Task: estimate the PBE result for SrCaHfTiO$_{6}$ (F-43m, cubic).
Answer: volume 13.0 Å³/atom